Computed values

Compound, Space group, Case, Functional, Remark, Result
"one Pd atom on free-standing monolayer 1H-MoSe2 with two Se vacancies, one in each face and as close as they can be", -, "where it lands, in a periodic sheet of 79 atoms", HSE06+rVV10 on r2SCAN+rVV10 geometries, -, highest filled level relative to the vacuum (on the atom's side) -5.71 eV; lowest empty level relative to the vacuum (on the atom's side) -4.08 eV
Al(N(CH3)3) adsorbed on Al-terminated Al3Ta(110), -, -, rev-vdW-DF2, this method missed its lab check, "formation energy (against Al(s), CH4(g), NH3(g) and H2(g)) 2.25 eV"
β-gallia, C2/m, "tungsten incorporated on the gallium sublattice (WGa), octahedrally coordinated Ga site, q = +3, defect density 1e20 cm⁻³, without phonon-carrier scattering, orientation-averaged", HSE06 (partly with r2SCAN force constants) + T-matrix and Boltzmann transport, the same calculation in r2SCAN missed its lab check on dopants that give free carriers; the defect's scattering is probably a little low; the change in the bonds probably reaches beyond the atoms calculated, lattice thermal conductivity at 300 K (with only the defect's force-constant change) 10.2 W/(m K)
reaction GaH3(AsH3)(g) + e⁻ → GaH2(AsH3)⁺(g) + H(g) + 2e⁻, -, -, CCSD(T)//ωB97X-D3(BJ), not checked against measurements, thermochemical threshold energy at 0 K 9.41 eV
amorphous Ga-Zn mixed oxide with a molar Ga-to-Zn ratio of 5:1, -, "19 non-hydroxyl O atoms (those within 4 Å of the defect) at an O vacancy holding two H (charge +2; as one H on metal and a hydroxyl; the missing O was bonded to 3 Ga; nearest metals Ga at 1.8 Å, Ga at 1.9 Å, Ga at 2.2 Å, Ga at 3.4 Å and Ga at 3.7 Å)", r²SCAN, "not checked against measurements; a learned potential made the glass; without the cell's charged background, about 0.2 eV higher per unit of positive charge", mean initial-state O 1s binding-energy shift (relative to the same atoms without the defect) 0.28 eV
amorphous indium gallium zinc oxide with an atomic ratio of In:Ga:Zn = 5:1:3, -, "10 non-hydroxyl O atoms (those within 4 Å of the defect) at interstitial H (charge -1; as a hydroxyl; nearest metals Zn at 2.4 Å, In at 2.6 Å, In at 2.7 Å, In at 2.7 Å and In at 2.8 Å)", r²SCAN, "not checked against measurements; a learned potential made the glass; it may ionize in a larger cell; metals trap two of the electrons, and in HSE06 such forms are almost never as stable as charge +1; without the cell's charged background, about 0.2 eV higher per unit of positive charge", mean initial-state O 1s binding-energy shift (relative to the same atoms without the defect) -0.02 eV
Ti_Mo–H_ad complex in free-standing monolayer 2H-MoTe2, -, -, r2SCAN+rVV10, "the same atoms are lower as another defect; a lower bound, as the guest's own compounds aren't counted; not checked against measurements", "formation energy when neutral (Mo-rich, with Ti from hcp Ti and H from H2 gas) -0.14 eV; formation energy when neutral (Te-rich, with Ti from hcp Ti and H from H2 gas) -0.80 eV"
"Lu-doped m-Hf0.5Zr0.5O2 (P21/c), 12.5 cat% Lu, with 3.12% compensating O vacancies", -, "no applied stress, one SQS realization with cell contents Hf14Zr14Lu4O62", HSE06, not checked against measurements, calculated band gap (counting any defect levels) 5.19 eV
bare Cu(111), -, "dichlorobis(cyclopentadienyl)hafnium adsorbed on a full inhibitor layer of butanethiol (bound by BuSH → C4H9S* + ½ H2; 6.1 per nm²), 1.48 nm² cell, gas at 10 Pa", transition-state theory on rev-vdW-DF2//r2SCAN+rVV10, not checked against measurements; with estimated vibrations, "log10 of the equilibrium fractional coverage by the intact molecule, ignoring reactions (250 °C) -10.5"
erbium-doped tetragonal Hf0.5Zr0.5O2 (space group P42/nmc) with Er on 6.25% of its cation sites and compensating vacancies on 1.56% of its O sites, -, "epitaxially strained to the (001) plane of the polar phase at 0% biaxial strain, in its own lowest-energy orientation, single Hf15Zr15Er2O63 SQS", r²SCAN, "not checked against measurements; the tetragonal cell is distorted, and is tetragonal only on average", shortest edge of the pseudocubic cell 5.065 Å; middle edge of the pseudocubic cell 5.110 Å; longest edge of the pseudocubic cell 5.277 Å
decomposition of adsorbed CH3OH to adsorbed CH3 and adsorbed OH on the Ru(0001) surface, -, -, RPBE//rev-vdW-DF2, not checked against measurements, reaction energy (each species adsorbed separately) -0.56 eV
diamond cubic Si, Fd-3m, "C on Si's site next to interstitial F, charge 0, spin 1/2, about Cs symmetry, nucleus: Si with 4 Si at 2.35 to 2.39 Å, 5.14 Å from the atom with the most spin", HSE06, this charge is never the stable one; probably depends on the cell's size, net spin on the atom (in its Voronoi cell) 0.021 electrons; net s spin on the atom (in its PAW sphere) 0.005 electrons; net p spin on the atom (in its PAW sphere) 0.005 electrons